Calculated properties

When the gas-phase dissociative ionization e⁻ + Pt(C2H4)(CO)2 → Pt(CO)2 + C2H4⁺ + 2 e⁻ is calculated with r2SCAN-D4//ωB97X-D3(BJ) (remark: not checked against measurements), the 0 K thermochemical limit for the reaction is 11.43 eV.
We ran ωB97X-D3(BJ) on gaseous SCl2⁻ (doublet, anion of: sulfur dichloride) and found that its energy of zero-point vibrations is 0.037 eV.
We ran r2SCAN + a Boltzmann size-effect model on CrB-type ZrAl ((011) top surface, current along [100], single crystal with fully diffuse surfaces) (remark: not checked against measurements; its bulk resistivity comes from a calculation that missed its lab check) and found that its electrical resistivity at T = 295 K for a square cross-section interconnect line with 5 nm width is 25.9 μΩ·cm, its electrical resistivity at T = 295 K for a square cross-section interconnect line with 10 nm width is 21.4 μΩ·cm and its electrical resistivity at T = 295 K for a square cross-section interconnect line with 20 nm width is 19.2 μΩ·cm.
We ran r²SCAN on substitutional F on the O site in amorphous In-Zn-O (In:Zn = 1:1) (at an O site originally bonded to In at 2.08 Å, In at 2.09 Å, In at 2.26 Å, In at 2.33 Å, Fermi level at the conduction band minimum, against ½F2 and ½O2) (remark: a learned potential made the glass; not checked against measurements; one site in one model) and found that its defect formation energy, q = +1 is -1.84 eV.
We ran r2SCAN + a wind-force scattering model on the jump of one host Si atom into a neighboring Si vacancy in NbSi2 [P6222] (2.64 Å jump with fractional vector 0.32, 0.63, 0) (remark: this method missed its lab check; the calculated sign isn't robust; its sign is often wrong in transition metals) and found that its wind effective charge–resistivity product K for current along the hop direction (negative if the atom is pushed with the electrons) is 17 μΩ·cm.
When P on Sb's site at the intrinsic stacking fault on (111) in GaSb [F-43m] (charge 0) is calculated with r²SCAN (remark: not checked against measurements), the segregation energy at the site closest to the fault plane (negative = bound) is 0.028 eV, the minimum segregation energy among sites near the fault, negative if attractive is 0.003 eV and the Δγ per 1% of sites (dilute random solution estimate) is -0.2 mJ/m².
We ran ωB97X-D3(BJ) on gaseous CoOI2⁻ (quintet, anion of: diiodooxocobalt) and found that its Hirshfeld atomic charge of Co is 0.20 e, its Hirshfeld atomic charge of O is -0.40 e, its Hirshfeld charge q(I) per atom is -0.40 e, its Hirshfeld spin population on the Co atom is 2.75, its Hirshfeld spin population on the O atom is 0.96 and its Hirshfeld spin on each I is 0.14.
When the gas-phase reaction Ru(EtCp)(dmpd) + C6H5OH → Ru(OC6H5)(EtCp) + Hdmpd (second reactant: a molecular model of a phenolic hydroxyl; surface modeled: an oxidised carbon mask, or a resist; Hdmpd: 2,4-dimethyl-1,3-pentadiene, dmpd: 2,4-dimethylpentadienyl) is calculated with PW6B95-D3(BJ)//ωB97X-D3(BJ) (remark: not checked against measurements; the saddle lies below the separated products; part of the path wasn't followed, so the barrier may be higher), the ΔH‡ (298 K, singlet path, vs. separated reactants) is 68.6 kJ mol⁻¹.